r2SCAN gives Sc incorporated on the Co sublattice in delafossite PdCoO2 (1 out of 7) a length of lattice vector a of 2.860 Å, a c of 17.88 Å, a ⟨d⟩ from the doped site to its 6 NNs of 2.049 Å and a per-atom volume change ΔV/V0 of 3.179 %. r2SCAN gives Ta incorporated on the Y sublattice in YPtSn (space group P31m) (1 out of 9) a length of lattice vector a of 7.460 Å, a c of 3.994 Å, a ⟨d⟩ from the doped site to its 11 NNs of 3.009 Å and a per-atom volume change ΔV/V0 of -1.439 %.